First-principles data

intermediate complex in the ligand exchange NbI5 + AlH(CH3)2 → NbHI4 + Al(CH3)2I in the gas phase, in the singlet state, with the new bonds and those yet to be cleaved by PW6B95-D3(BJ)//ωB97X-D3(BJ) (remark: not checked against measurements) → enthalpy at 298 K with respect to the infinitely separated reactants -148.1 kJ mol⁻¹
quartz (SiO2) [P3221], (V_O + Ge_Si) complex, spin-1/2 center with charge +1 and roughly C1 symmetry by DD-PBE0 on HSE06 geometries (remark: this charge is never the stable one) → total spin population on the Ge atoms 0.67 electrons, total spin population on the O atoms 0.32 electrons, total spin population on the Si atoms 0.02 electrons
gas-phase reaction ZrCpCl3 → ZrCl3 + Cp by ωB97M-V//PBE0-D3(BJ) (remark: not checked against measurements) → BDE at 298 K 413.9 kJ mol⁻¹, ΔG_rxn at 298 K and 1 bar 350 kJ mol⁻¹, ΔG_rxn at 500 K and 1 bar 307 kJ mol⁻¹, ΔG_rxn at 700 K and 1 bar 265 kJ mol⁻¹
amorphous In-Zn oxide (In:Zn = 1:1), In atom (bonded to 5 O; 3.51 Å from the defect) at interstitial H (charge -1; as a hydroxyl; nearest metals Zn at 2.2 Å, Zn at 2.4 Å, In at 2.6 Å, In at 2.6 Å and In at 2.7 Å) by HSE06 on r2SCAN geometries (remark: such values missed their lab check, which had only other elements; a learned potential made the glass; metals trap two of the electrons, and in HSE06 such forms are almost never as stable as charge +1; includes a lasting rearrangement of the glass) → ¹¹⁵In NQCC (C_Q) -62 MHz
wurtzite ZnO [P63mc], (V_Zn + Cu_Zn) complex, charge 0, spin 3/2, about C1 symmetry, nucleus: Cu with 4 O at 1.82 to 1.94 Å, part of the defect and with the most spin by DFT-HSE06 (remark: transition-metal guests' couplings missed their lab check; sensitive to the k-mesh; much of the isotropic part may be the PAW potential's error; rough, as it's sensitive to the k-mesh; the orbital term is left out, and may be large) → Fermi contact contribution to the ⁶³Cu hyperfine coupling -166 MHz
the gas-phase reaction Ni(CO)3(NH3) → Ni(CO)2(NH3) + CO by a collision-limit estimate on CCSD(T)//PBE0-D3(BJ) (remark: not checked against measurements; the program warned about an electronic state) → common logarithm of an upper bound on the high-pressure-limit rate constant in s⁻¹ at 200 °C 5.2, common logarithm of an upper bound on the high-pressure-limit rate constant in s⁻¹ at 300 °C 7.5, common logarithm of an upper bound on the high-pressure-limit rate constant in s⁻¹ at 400 °C 9.1
the reaction SiClN(C(CH3)(NCH(CH3)2))(CH(CH3)2)* → iPr-amd* + SiCl* on Ni-terminated δ-Ni2Si(100) (axes b < a < c), iPr-amd: N,N'-diisopropylacetamidinate by r2SCAN+rVV10//rev-vdW-DF2 (remark: not checked against measurements) → ΔEr (each adsorbed species calculated separately) 0.39 eV
Si(110), with one H on each top Si atom, etch step (*Si)(*SiH)2SiCl + HCl(g) → (*SiH)2SiCl2 + *SiH (HCl breaking the Si-Si back bond), 1.25 nm² cell by transition-state theory on rev-vdW-DF2//r2SCAN+rVV10 (remark: r2SCAN+rVV10 missed its lab check on barriers) → log base 10 of the number of barrier crossings per second per open site from the gas at 25 °C and 1 Torr -29.0, log base 10 of the number of barrier crossings per second per open site from the gas at 250 °C and 1 Torr -15.0, log base 10 of the number of barrier crossings per second per open site from the gas at 600 °C and 1 Torr -7.4, log10 of the rate constant in s⁻¹ for reaction from the adsorbed state at 25 °C -22.7, log10 of the rate constant in s⁻¹ for reaction from the adsorbed state at 250 °C -7.7
a-In–Ga–Zn–O with cation ratio In:Ga:Zn = 2:1:2, O atom (bonded to 2 Ga and 1 Zn; 3.62 Å from the defect) at interstitial H (charge -1; as a hydroxyl; nearest metals Zn at 2.3 Å, Ga at 2.5 Å, Ga at 2.5 Å, Zn at 2.6 Å and Zn at 2.8 Å) by LAK on r2SCAN geometries (remark: such values missed their lab check; a learned potential made the glass; metals trap two of the electrons, and in HSE06 such forms are almost never as stable as charge +1) → ¹⁷O quadrupolar coupling constant C_Q 5.13 MHz
InMe3 adsorbed on TiN(111), with a full layer of O in the places of the next N, coverage 1.08 per nm², reacted: split into InC2H6 (on O) and CH3 (on Ti), 1 In-C bond opened by rev-vdW-DF2 (remark: not checked against measurements; an idealized termination; other products may be lower) → adsorption energy with surface reaction, referenced to the gas-phase molecule (exothermic negative) -1.19 eV
hydroxylated ZrO2(-111) in the monoclinic phase, with 4.5 bridging OH/nm², reaction O-H* + Ru(tmm)(CO)3 → O-Ru(CO)3(tmm·H)* (Ru(tmm)(CO)3 = tricarbonyl(trimethylenemethane)ruthenium), 1.33 nm² slab cell, gas phase at 10 Pa by transition-state theory on ωB97M-V//r2SCAN+rVV10 (remark: r2SCAN+rVV10 missed its lab check on sticking probabilities; a lower path may exist; with estimated vibrations) → Arrhenius activation energy referenced to the adsorbed state at 250 °C 1.22 eV, log k (base 10, k in s⁻¹) for the surface reaction from the adsorbed state at 250 °C 1.3, lg(k_rev/s⁻¹), T = 250 °C 3.9, log10 of the gross forward rate per site in s⁻¹ at 250 °C, not corrected for the reverse reaction -5.1
amorphous Al2O3 with 7.2 OH per nm², C atom (in CH3Cl2Si; bonded to 3 H and Si) of reacted SiMeCl3 (split into CH3Cl2Si (on O) and Cl (with no bond to the surface)), coverage 0.90 per nm² by HSE06 ΔSCF on r2SCAN+rVV10 geometries (remark: not checked against measurements; one small patch, and a learned potential made the glass; the surface is metastable, as it has a lower form; other products may be lower) → core-level C 1s binding-energy shift (relative to C bonded to 3 H and Si in gaseous SiMeCl3) -1.30 eV
YMgCu4 [F-43m] by DFT-r2SCAN (remark: not checked against measurements) → squared Drude plasma energy 22.0 eV²
aqueous-phase hydrolysis of the Si-N linkage by H3O⁺ in the Si(NH2)3-NHSi(CH3)3 cluster representing SiCN, 3 added explicit waters, c(etchant) = 1 mol/L, associative path instead of the lowest path located by LC-ωPBE-D3(BJ)/SMD//B3LYP-D4 (remark: this method missed its lab check; the vibrations don't confirm a saddle; ωB97M-V's Si-N barriers are far below those from measured etch rates) → largest free energy barrier at 25 °C measured from the reactants or any preceding minimum 31.8 kJ mol⁻¹
SrNi5P3 [Cmcm], r2SCAN structure, axes a < c < b by r2SCAN+SOC + Boltzmann transport with a constant mean free path (remark: not checked against measurements) → orbital contribution to the transverse MR ratio (3-axis avg., B·λ = 100 T·nm) 2.4 %, orbital contribution to the transverse MR ratio (3-axis avg., B·λ = 1000 T·nm) 61 %, orbital LMR at B × MFP = 100 T nm (mean of three axes) 1.0 %, orbital LMR at B × MFP = 1000 T nm (mean of three axes) 15 %
hexagonal GaN, (V_Ga + Sc_Ga) complex, net magnetization 2 μB (q = -1), 1 μB (q = -2) by DD-r2SCAN (remark: such barriers missed their lab check, and real ones can be far lower) → ΔEb for e⁻ capture (Marcus), initial charge state -1 0.36 eV, non-radiative hole-capture barrier by Marcus theory, starting from charge state -2 0.85 eV
SiH4 adsorbed on fluorinated anatase TiO2(101), with 5.2 terminal F and 5.2 bridging F per nm², associative (non-dissociative) adsorption at 0.86 nm⁻² by r2SCAN+rVV10 → closest nonbonded contact between adsorbate Si and surface F 3.31 Å, largest change in silicon-hydrogen bond length on adsorption 0.001 Å
Si2N2O, recoiling O atom, sinoite structure, axes c < b < a, bonded to 2 Si, 200-atom cell at 0 K, kicked along [0.34 -0.12 -1], 70° from pointing at a bonded neighbour, on a line that passes 0.9 Å from the N atom 3.4 Å ahead, one trajectory after a recoil of 10.9 eV by r2SCAN molecular dynamics → t(E_pot,max) 37.8 fs, PKA displacement at the potential energy maximum 2.24 Å, shortest N-N interatomic distance in the supercell during the trajectory 2.63 Å, closest approach between any nitrogen atom and any oxygen atom in the cell 1.40 Å, closest approach between any nitrogen atom and any silicon atom in the cell 1.64 Å, shortest O-O interatomic distance in the supercell during the trajectory 2.31 Å
Co substituting for Si at the coincidence interface of Si-terminated CoSi2(111) with two sheets of graphene, one antisite atom per 1.10 nm², matched at 3:7 surface cells, rotated by 10.9°, graphene strained by 0.1% and 0.1% by r2SCAN+rVV10 (remark: not checked against measurements; an idealized interface, with no sites tried inside the graphene; the antisite atom relaxes over 1 Å off that site) → energy of the solute at its most stable segregation site minus that on a substitutional site in bulk CoSi2 -0.92 eV
acetylacetone (enol) adsorbed on chlorinated monoclinic HfO2(-111), with 2.3 terminal Cl and 6.9 bridging Cl per nm², associative (non-dissociative) adsorption at 0.76 nm⁻² by RPA@PBEsol//r2SCAN+rVV10 (remark: not checked against measurements) → E_ads (negative for stable adsorption) -0.47 eV
amorphous Ga-Zn-O with Ga:Zn = 1:1, Zn atom (bonded to 4 O; 3.28 Å from the defect) at interstitial H (charge -1; as a hydroxyl; nearest metals Zn at 2.3 Å, Ga at 2.3 Å, Ga at 2.5 Å, Ga at 3.2 Å and Zn at 3.3 Å) by DFT-r2SCAN (remark: such values missed their lab check; a learned potential made the glass; it may ionize in a larger cell; metals trap two of the electrons, and in HSE06 such forms are almost never as stable as charge +1; includes a lasting rearrangement of the glass) → ⁶⁷Zn NQCC (C_Q) -4.0 MHz, η (EFG) 0.87
3C-SiC [F-43m], interstitial Zn, charge +2, no free-carrier scattering by PBEsol (partly with r2SCAN force constants) + T-matrix and Boltzmann transport (remark: the same calculation in r2SCAN missed its lab check on dopants that give free carriers; the defect's scattering is probably a little low; may not be converged in the phonon mesh; rough, as it's largely extrapolated to long waves) → phononic thermal conductivity at 300 K with 1 × 10²¹ defects per cubic centimetre 70.9 W m⁻¹ K⁻¹
Si0.75Ge0.25(001)-(2×1) at the Si in-plane lattice parameter (ε = −1.0%), otherwise clean, reaction Cl* + H* → HCl(g) (recombinative desorption) at neighbouring atoms of two dimers in one row (Si-Cl and Si-H), lateral cell area of 2.36 nm² by transition-state theory on rev-vdW-DF2//r2SCAN+rVV10 (remark: r2SCAN+rVV10 missed its lab check on barriers; one random arrangement of the alloy; the products lie above the transition state; the saddle may be that of another motion) → base-10 logarithm of the barrier-crossing rate constant in s⁻¹ at 400 °C -1.4, base-10 logarithm of the barrier-crossing rate constant in s⁻¹ at 600 °C 2.2, base-10 logarithm of the barrier-crossing rate constant in s⁻¹ at 800 °C 4.5, base-10 logarithm of the barrier-crossing rate constant in s⁻¹ at 1000 °C 6.1
freestanding HfO2 membrane with (001) faces and 6 cation layers, derived from the polar oIII polymorph (Pca2_1), polar axis c, 1×2 cell, with 2 × (OH⁻ added on the positive face and H⁺ added on the negative face), doped with 1 Nb for Hf and 1 N for O per 52 Å² cell, dopants in the middle layers by r2SCAN+rVV10 (remark: not checked against measurements; sensitive to the arrangement of H; the k-mesh can miss a band edge) → ionization potential E_vac − E_VBM at the positively polarized surface 6.43 eV, ionization potential of the negatively polarized surface 5.21 eV, E_vac − E_CBM at the positive polar face 3.06 eV, depth of the conduction band minimum below the vacuum level of the negative polar face 1.84 eV, calculated bandgap (counting any surface states) 3.37 eV
reaction Co(tmeda)Cl2* + SiI3* → Co(tmeda)Cl* + SiClI3* on Co/Si-terminated CoSi(100), tmeda: tetramethylethylenediamine by harmonic transition-state theory on r2SCAN+rVV10//rev-vdW-DF2 (remark: the same calculation in rev-vdW-DF2 missed its lab check on barriers; the energy of spin polarization is rev-vdW-DF2's; close to its periodic image, so may depend on the cell's size; may be too high, as its change with spin is borrowed; the barrier may be too low, as DFT didn't follow the whole path; the barrier may be far too high, as the path may not begin at the reactant's lowest pose; the slab's lower magnetic state isn't used) → common logarithm of the rate constant of the forward reaction in s⁻¹ per site, at 200 °C and unit coverages -8.7, common logarithm of the rate constant of the forward reaction in s⁻¹ per site, at 300 °C and unit coverages -4.8, common logarithm of the rate constant of the forward reaction in s⁻¹ per site, at 400 °C and unit coverages -2.0
a-In–Ga–Zn–O with cation ratio In:Ga:Zn = 1:3:6, Ga atom (bonded to 4 O; 2.64 Å from the defect) at interstitial H (charge -1; as H on metal; nearest metals Ga at 1.7 Å, Zn at 1.8 Å, Ga at 2.2 Å, Ga at 2.6 Å and In at 3.5 Å) by DFT-r2SCAN (remark: not checked against measurements; a learned potential made the glass; usually not the lowest form at this charge; without the cell's charged background, about 0.2 eV higher per unit of positive charge; with the core hole its sign may differ) → initial-state ΔBE(Ga 1s) vs. the Ga mean in the defect-free film -0.38 eV, defect-induced initial-state shift in the Ga 1s binding energy of the same atom -0.29 eV
W_Si defect in the topmost plane of the Si-terminated (021) surface of ZrSi2, axes c < a < b by r2SCAN+rVV10 on rescaled rev-vdW-DF2 geometries (remark: the same calculation in rev-vdW-DF2 missed its lab check on pure metals) → substitutional formation energy E_form (W supplied by solid tungsten, Si removed to solid silicon) 3.72 eV, energy of segregation from the corresponding site 5.6 Å deep to this site (negative if favorable) 1.15 eV
[BiF5]²⁻ dianion in the aqueous phase, distorted square pyramid, spin multiplicity 1 by ωB97M-V/SMD//B3LYP-D4 with no outer waters → HOMO energy -9.630 eV, orbital energy of the possibly diffuse LUMO 1.271 eV, continuum solvation energy -862.0 kJ mol⁻¹, molecular dipole moment referenced to the center of mass 7.71 D
zinc-blende phase of Al0.67Sc0.33N in which calcium substitution for 12.5% of the cations is compensated by vacancies on 4.17% of the nitrogen sublattice, fully relaxed Al26Sc16Ca6N46 supercell, one special quasi-random structure by r2SCAN+rVV10 → average QTAIM atomic charge of Al 2.46 e, average QTAIM atomic charge of Sc 1.86 e, average QTAIM atomic charge of Ca 1.42 e, average QTAIM atomic charge of N -2.22 e
tetragonal SnO2 (P42/mnm) doped with 8.6×10²⁰ cm⁻³ Ti (3.12% of the Sn sites), periodic neutral impurities, r2SCAN lattice of the undoped host, spin-orbit coupling neglected by LAK on r2SCAN geometries (remark: not checked against measurements) → EV(doped) − EV(undoped) with the host cores aligned 0.028 eV, unfolded weight at the valence band edge Ev 99 %, Ti share of the VB edge 0.0 %, shift of the conduction band minimum on doping, referenced to the host atomic cores 0.099 eV, Bloch character retained by the conduction band edge 96 %, fraction of the conduction band edge state on titanium 0.6 %
dissociation of Rh(CO)4* into Rh(CO)3* and CO* on the Rh(111) surface precovered with CO at 4.0 nm⁻², lateral cell area: 1.01 nm² by harmonic transition-state theory on r2SCAN+rVV10//rev-vdW-DF2 (remark: the same calculation in rev-vdW-DF2 missed its lab check on clean surfaces' barriers; a ligand is bound by another atom than usual; the slab's lower magnetic state isn't used) → log10 of the forward rate constant in s⁻¹ at 200 °C 11.1, log10 of the forward rate constant in s⁻¹ at 300 °C 11.5, log10 of the forward rate constant in s⁻¹ at 400 °C 11.8
glassy In2O3, O atom (bonded to 3 In; 3.62 Å from the defect) at an O vacancy (charge 0; the missing O was bonded to 3 In; nearest metals In at 1.7 Å, In at 2.1 Å, In at 2.3 Å, In at 3.3 Å and In at 4.0 Å) by HSE06 on r2SCAN geometries (remark: such values missed their lab check; a learned potential made the glass; the structure isn't a minimum in HSE06; it may ionize in a larger cell) → ¹⁷O quadrupolar coupling constant C_Q 4.36 MHz